rVV10 predicts that ZrTiTe4Br4 (#5) has a bulk modulus of 23 GPa.